We ran rVV10 on monoclinic Sn2PtS4Se2 (Cm) (remark: doubtful: it relaxed to a cell whose proportions differ from the given one's by over 8%) and found that its heat of formation is -0.43 eV atom⁻¹.